r²SCAN+rVV10 predicts that ZnMnTe2 (space group R3m) has a modulus of rigidity (G) of 17.1 GPa, an E-modulus of 45.7 GPa, a Poisson's coefficient ν of 0.34, a ρ<sub>calc</sub> of 5.29 g/cm3, a modulus of hydrostatic compression of 46.6 GPa and a universal elastic anisotropy (A<sub>U</sub>) of 0.69.

r2SCAN predicts that monoclinic intermetallic SrCa<sub>4</sub>Zn<sub>2</sub> (space group #11) has a Zn 3d PDOS per atom integrated over occupied states of 10 and a mean energy of the filled zinc 3d states measured from the Fermi level of -7.15 eV.

r2SCAN gives cubic Y<sub>6</sub>HfS<sub>8</sub> (yttrium hafnium sulfide) (space group #225) an average interband dielectric loss factor ε″ over the 800–2500 nm band of 14.

r2SCAN gives Ta2RuRh (space group C2/m) a Ta 5d PDOS per atom integrated over occupied states of 3.8, a mean energy of the filled tantalum 5d states measured from the Fermi level of -2.90 eV, a Ru 4d PDOS per atom integrated over occupied states of 7.3, a mean energy of the filled ruthenium 4d states measured from the Fermi level of -3.06 eV, a Rh 4d PDOS per atom integrated over occupied states of 8.2 and a mean energy of the filled rhodium 4d states measured from the Fermi level of -3.22 eV.

r2SCAN predicts that tetragonal Pt<sub>7</sub>MgSb<sub>2</sub>P<sub>2</sub> (space group #139) has a R(450 nm) of 62 %, a R(550 nm) of 63 %, a R(633 nm) of 58 % and a R(650 nm) of 56 %.

r²SCAN+U predicts that orthorhombic BaEr<sub>2</sub>CoO<sub>5</sub> (barium erbium cobalt oxide) (space group #62) has a magnitude of the Co quadrupole coupling constant of 101 MHz and a Co NQR frequency ν<sub>NQR</sub> (highest line) of 21.0 MHz.

r²SCAN+rVV10 gives monoclinic SrAs<sub>2</sub> (strontium arsenide) (space group #11) an elastic modulus c<sub>44</sub> of 36.1 GPa, an elastic modulus c<sub>55</sub> of 20.6 GPa, an elastic modulus c<sub>66</sub> of 38.7 GPa, an elastic modulus c<sub>15</sub> of -9.1 GPa, an elastic modulus c<sub>25</sub> of 10.2 GPa and an elastic modulus c<sub>35</sub> of -5.8 GPa.

r²SCAN+rVV10 gives C12H12Br4O2 (space group C2/c) an average Bader charge of C of 0.17 e, an average Bader charge of H of 0.05 e, an average Bader charge of O of -1.10 e and an average Bader charge of Br of -0.12 e.

r2SCAN predicts that orthorhombic Ni<sub>5</sub>GaB<sub>2</sub> (nickel gallium boride) (space group #71) has a plasma frequency ω<sub>p</sub> of 4.11 eV, a root mean square (RMS) electron velocity on the Fermi surface of 3.94 ×10⁵ m/s, a ρ<sub>0λ</sub> product of 12.7 ×10⁻¹⁶ Ω m², a lowest Drude plasma frequency of 3.19 eV, an ω<sub>p</sub>,max of 4.91 eV and a resistivity scaling figure of merit ρλ for the best axis of 9.99 ×10⁻¹⁶ Ω m².

r2SCAN gives B2 titanium nickelide an average Bader charge of Ti of 1.33 e and an average Bader charge of Ni of -1.33 e.

r2SCAN gives tetragonal intermetallic Zr<sub>5</sub>Fe<sub>4</sub>Ir (space group #123) an average Bader volume of Zr of 14.4 Å³, an average Bader volume of Ir of 23.2 Å³ and an average Bader volume of Fe of 18.5 Å³.

r2SCAN gives tetragonal BaCoRhP<sub>2</sub> (barium cobalt rhodium phosphide) (space group #119) an enthalpy of formation of -0.96 eV/atom.

r2SCAN gives Sc3PtCu2In3 (space group P-62m) an enthalpy of formation of -0.60 eV/atom.

r2SCAN predicts that monoclinic Ru<sub>2</sub>Ca<sub>2</sub>Ge<sub>2</sub>C (space group #12) has an average Bader charge of Ca of 1.42 e, an average Bader charge of Ru of -0.39 e, an average Bader charge of Ge of -0.51 e and an average Bader charge of C of -1.02 e.

r2SCAN gives tetragonal intermetallic ScPt<sub>2</sub>Cu (space group #123) a ρλ product along the least favorable axis of 38.4 ×10⁻¹⁶ Ω m².

r²SCAN shifted to the HSE06 gap with spin–orbit coupling gives Na4PbSi2Te6 (space group C2) a calculated absorption onset energy minus bandgap of 0.34 eV, a direct absorption edge (α = 10 μm⁻¹) of 2.42 eV, a direct-transition absorption coefficient α(589 nm) of 0.00 per μm and an ideal solar cell efficiency for a 0.5 μm thick absorber with direct absorption only of 15.4 %.

r²SCAN+U gives NaMn3O8 (space group C2/m) an enthalpy of formation of -1.41 eV/atom.

r2SCAN gives Ba3SrAl8 (space group R3m) an enthalpy of formation of -0.24 eV/atom.

r2SCAN gives tetragonal intermetallic Ca<sub>2</sub>Zn<sub>4</sub>Ga<sub>3</sub>Al (space group #115) a ρλ product along the least favorable axis of 14.7 ×10⁻¹⁶ Ω m².

r2SCAN predicts that orthorhombic intermetallic ErIrGa (space group #62) has an average Bader volume of Er of 14.9 Å³, an average Bader volume of Ir of 25.5 Å³ and an average Bader volume of Ga of 14.9 Å³.

r2SCAN predicts that monoclinic intermetallic Ni<sub>2</sub>AuZn<sub>8</sub> (space group #12) has a R(450 nm) of 64 %, a R(550 nm) of 64 %, a R(633 nm) of 64 % and a R(650 nm) of 65 %.

r2SCAN gives cubic Tm<sub>3</sub>Ru<sub>4</sub>Ge<sub>13</sub> (thulium ruthenium germanide) (space group #223) a cell volume per atom of 17.9 Å3/atom.

r2SCAN predicts that orthorhombic MoRhP (molybdenum rhodium phosphide) (space group #62) has a R(450 nm) of 51 %, a R(550 nm) of 56 %, a R(633 nm) of 55 % and a R(650 nm) of 55 %.

r²SCAN+U predicts that monoclinic Li<sub>4</sub>MnTiO<sub>6</sub> (lithium manganese titanium oxide) (space group #5) has an average Bader charge of Li of 0.90 e, an average Bader charge of Mn of 1.97 e, an average Bader charge of Ti of 2.35 e and an average Bader charge of O of -1.32 e.